First-principles data

amorphous SiO2 with 4.1 OH per nm², W(CO)6 adsorbed on a full inhibitor layer of (dimethylamino)trimethylsilane (bound by SiMe3(NMe2) + H* → SiC3H9* + C2H7N; 2.8 per nm²), less one molecule per cell,, 1.45 nm² cell
functional: r2SCAN+rVV10
remark: not checked against measurements; one patch of a glass that a learned potential made; the slab has a lower form
adsorption energy of the intact molecule, negative when bound: -0.61 eV

AlN(0001) with three NH₂ and one NH₃ per four surface Al atoms, bis(tert-butylimido)bis(dimethylamido)molybdenum adsorbed, in-plane cell area 1.00 nm²
functional: r2SCAN+rVV10
remark: not checked against measurements; crowded by its periodic images; the polar slab has an unscreened field
adsorption energy of the intact molecule, negative when bound: -0.97 eV

pristine (100) surface of TiN, (2,4-dimethylpentadienyl)(ethylcyclopentadienyl)ruthenium adsorbed on a full inhibitor layer of butylphosphonic acid (bound by BuPO3H2 → PC4H10O3* + ½ H2; 5.6 per nm²), in-plane cell area 1.78 nm²
functional: rev-vdW-DF2//r2SCAN+rVV10
remark: not checked against measurements; its electronic state is in doubt
adsorption energy of the intact molecule, negative when bound: -0.41 eV

a-Si₃N₄ slab terminated by NH₂ (4.3 nm⁻²) and NH (4.3 nm⁻²), tricarbonyl(trimethylenemethane)ruthenium adsorbed on a full inhibitor layer of butylamine (bound by BuNH2 → C4H11N*; 1.7 per nm²), less one molecule per cell,, in-plane cell area 1.16 nm²
functional: optB88-vdW//r2SCAN+rVV10
remark: not checked against measurements; one patch of a glass that a learned potential made; the slab has a lower form
adsorption energy of the intact molecule, negative when bound: -0.90 eV

clean Ru(0001), tricarbonyl(2,3-dimethylbutadiene)ruthenium adsorbed on a full inhibitor layer of butanal (bound by butanal → C4H7O* + ½ H2; 3.8 per nm²), less one molecule per cell,, in-plane cell area 1.57 nm²
functional: optB88-vdW//r2SCAN+rVV10
remark: not checked against measurements; it binds more strongly between the inhibitors
adsorption energy of the intact molecule, negative when bound: -0.70 eV

clean W(110), tetrakis(tert-butoxo)hafnium adsorbed on a full inhibitor layer of butanethiol (bound by BuSH → C4H9* + S* + ½ H2; 2.7 per nm²), less one molecule per cell,, in-plane cell area 1.48 nm²
functional: optB88-vdW//r2SCAN+rVV10
remark: not checked against measurements
adsorption energy of the intact molecule, negative when bound: -1.55 eV

a-Al₂O₃ with a surface OH coverage of 7.2 per nm², MoO2Cl2 adsorbed on a full inhibitor layer of CF3C2H4SH (bound by CF3C2H4SH + OH* → C3H4SF3* + H2O; 2.7 per nm²), in-plane cell area 1.11 nm²
functional: r2SCAN+rVV10
remark: not checked against measurements; one patch of a glass that a learned potential made; the slab has a lower form
adsorption energy of the intact molecule, negative when bound: -1.33 eV

bare Cu(111), MoO2Cl2 adsorbed on a full inhibitor layer of acetylacetone (enol) (bound by Hacac → C5H7O2* + ½ H2; 2.7 per nm²), less one molecule per cell,, 1.48 nm² cell
functional: optB88-vdW//r2SCAN+rVV10
remark: not checked against measurements
adsorption energy of the intact molecule, negative when bound: -1.50 eV

wz-CoO(0001) with 5.7 bridging OH nm⁻², as a model of the native oxide on cobalt, acetic acid adsorbed, in-plane cell area 1.40 nm²
functional: rev-vdW-DF2//r2SCAN+rVV10
remark: not checked against measurements; this method nearly closes the oxide's gap
adsorption energy of the intact molecule, negative when bound: -0.67 eV

a-Ta₂O₅ with a surface OH coverage of 4.7 per nm², H2O adsorbed on a full inhibitor layer of acetylacetone (enol) (bound by Hacac + OH* → C5H7O2* + H2O; 3.1 per nm²), in-plane cell area 1.27 nm²
functional: rev-vdW-DF2//r2SCAN+rVV10
remark: r2SCAN+rVV10 missed its lab check on layers' densities and losses; one patch of a glass that a learned potential made; the slab has a lower form
adsorption energy of the intact molecule, negative when bound: -0.49 eV

clean Mo(110), octylphosphonic acid adsorbed, in-plane cell area 1.54 nm²
functional: r2SCAN+rVV10
remark: crowded by its periodic images
adsorption energy of the intact molecule, negative when bound: -2.49 eV

amorphous HfO2 with 6.7 OH per nm², HfCl4 adsorbed on a full inhibitor layer of CF3COOH (bound by CF3COOH + OH* → C2O2F3* + H2O; 4.2 per nm²), less one molecule per cell,, 1.19 nm² cell
functional: optB88-vdW//r2SCAN+rVV10
remark: not checked against measurements; one patch of a glass that a learned potential made
adsorption energy of the intact molecule, negative when bound: -0.82 eV

amorphous MoO₃ with 4.1 × 10¹⁴ OH/cm² (model of Mo native oxide), HfCl4 adsorbed on a full inhibitor layer of butanethiol (bound by BuSH + OH* → C4H9S* + H2O; 4.1 per nm²), in-plane cell area 1.46 nm²
functional: HSE06-D3(BJ)//r2SCAN+rVV10
remark: not checked against measurements; includes a rearrangement of the surface; one patch of a glass that a learned potential made
adsorption energy of the intact molecule, negative when bound: -0.43 eV

amorphous Si₂N₂O slab bearing NH₂ (1.7 nm⁻²), OH (3.4 nm⁻²) and NH (3.4 nm⁻²), SiCl4 adsorbed, in-plane cell area 1.18 nm²
functional: HSE06-D3(BJ)//r2SCAN+rVV10
remark: not checked against measurements; one patch of a glass that a learned potential made; the slab has a lower form
adsorption energy of the intact molecule, negative when bound: -0.56 eV

clean Co(0001), MoO2Cl2 adsorbed on a full inhibitor layer of butanethiol (bound by BuSH → C4H9S* + ½ H2; 6.1 per nm²), in-plane cell area 1.47 nm²
functional: optB88-vdW//r2SCAN+rVV10
remark: not checked against measurements
adsorption energy of the intact molecule, negative when bound: -0.58 eV

Cu2O(100) with 5.6 bridging OH per nm² (a model of copper's native oxide), H2 adsorbed on a full inhibitor layer of acetylacetone (enol) (bound by Hacac + OH* → C5H7O2* + H2O; 2.8 per nm²), 1.43 nm² cell
functional: HSE06-D3(BJ)//r2SCAN+rVV10
remark: r2SCAN+rVV10 missed its lab check on layers' densities and losses
adsorption energy of the intact molecule, negative when bound: -0.06 eV

Si0.5Ge0.5(100)-(2×1), with one Cl on each dimer atom, SiH2Cl2 adsorbed, 1.22 nm² cell
functional: ωB97M-V//r2SCAN+rVV10
remark: not checked against measurements; one random arrangement of the alloy
adsorption energy of the intact molecule, negative when bound: -0.28 eV

pristine Si(100) with tilted dimers in a p(2×2) arrangement, AsH3 adsorbed, in-plane cell area 1.18 nm²
functional: HSE06-D3(BJ)//r2SCAN+rVV10
remark: not checked against measurements
adsorption energy of the intact molecule, negative when bound: -1.19 eV

a-TiO₂ with a surface OH coverage of 4.1 per nm², Hf(NO3)4 adsorbed, in-plane cell area 1.46 nm²
functional: ωB97M-V//r2SCAN+rVV10
remark: not checked against measurements; one patch of a glass that a learned potential made
adsorption energy of the intact molecule, negative when bound: -1.85 eV